r2SCAN ΔSCF on r2SCAN+rVV10 geometries gives an O atom (in OH; bonded to H, and to 2 Mo of the surface) of reacted MeSO3H (split into CH3OS (on Mo), O (on Mo) and OH (on Mo)) on adsorbate-free Mo(110) (θ = 0.89 nm⁻²) (remark: not checked against measurements; other products may be lower) a core-level O 1s binding-energy shift (relative to O bonded to H and S in gaseous MeSO3H, after adding the adsorbate-free surface's work function) of -4.33 eV, an initial-state part of the O 1s shift (relative to O bonded to H and S in gaseous MeSO3H, after adding the adsorbate-free surface's work function) of -0.52 eV and a final-state (screening) part of the O 1s shift (relative to O bonded to H and S in gaseous MeSO3H, after adding the adsorbate-free surface's work function) of -3.81 eV.
LAK on r2SCAN geometries predicts that a Ga atom (bonded to 4 O; 3.33 Å from the defect) at an O vacancy (charge 0; the missing O was bonded to 1 In, 1 Ga and 1 Zn; nearest metals Ga at 1.5 Å, In at 1.9 Å, Zn at 2.2 Å, Ga at 3.3 Å and Ga at 3.4 Å) in low-density a-InGaZnO4 (ρ = 4.75 g/cm³) (remark: such values missed their lab check; a learned potential made the glass) has a quadrupole coupling C_Q of ⁷¹Ga of 15.2 MHz.
harmonic transition-state theory on rev-vdW-DF2 gives O2* → 2 O* on Co/Si-terminated CoSi2(110) (remark: this method missed its lab check on barriers; it probably has a faster way to split) a log10 of the forward rate constant in s⁻¹ (200 °C) of 12.8, a log10 of the forward rate constant in s⁻¹ (300 °C) of 12.9, a log10 of the forward rate constant in s⁻¹ (400 °C) of 12.9, a log10 of the backward rate constant in s⁻¹ (300 °C, per site at unit coverages) of -24.9 and a log10 of the reaction probability per collision from the gas (300 °C) of 0.0.
LAK on r2SCAN geometries predicts that a Ga atom (neighbours O at 1.85, 1.86 and 1.87 Å; nearest metal Zn at 2.90 Å; 1.76 Å from the defect) with the most spin in its sphere at an O vacancy holding one H (charge 0; as H on metal; the missing O was bonded to 1 Ga and 2 Zn; nearest metals Ga at 1.8 Å, Zn at 1.9 Å, Zn at 2.1 Å, Zn at 3.2 Å and Zn at 3.2 Å) in amorphous InGaZnO_x (In/Ga/Zn molar ratio 1/1/4) (remark: a learned potential made the glass; this form is never the stable one in HSE06) has a net s spin on the atom (in its PAW sphere) of 0.103 electrons, a net p spin on the atom (in its PAW sphere) of 0.110 electrons and a net d spin on the atom (in its PAW sphere) of 0.005 electrons.